Computed values

With rev-vdW-DF2, we obtain for a sheet of 2H-WS2 in P63/mmc (2 layers) an average electron effective mass of 0.61 m₀.

Calculations on the (101) surface of Sc₃Mo₄ in I4/mmm (9.4 Å slab) with HSE06 yield a mean density of states in a window of roughly ±0.2 eV centred on E_F of 0.739 states/eV per atom.

With PBEsol, we obtain for La₈AgSn₂ in C2/m (remark: without LO-TO splitting) a maximum zone-center phonon frequency (no LO-TO splitting) of 136 cm⁻¹.

With HISS, we obtain for a nanosheet of ordered GaSe₀.₅S₀.₅ a conduction band minimum below the vacuum level of 3.44 eV.

Calculations on Sc12Ir2TeSe3 in P-6 with PBEsol yield an atomic volume of 19.9 Å^3/atom.

Calculations on Zn incorporated on the Al sublattice in ordered AgGa₀.₅Al₀.₅Se₂ in I4̄ (1/4 substitution) with PBEsol yield a substitutional energy of 1.33 eV.

With MACE-MPA-0 (machine-learned potential), we obtain for Ba5SrLu4O10Te2 in I4mm an atomic volume of 20.5 Å^3/atom.

Calculations on W incorporated on the Ta sublattice (site 2 of 4) in Ta₄Nb₄CN₃ in P3m1 (1/16 substitution) with PBEsol yield a mean density of states in a window of roughly ±0.4 eV centred on E_F of 0.391 states/eV per atom.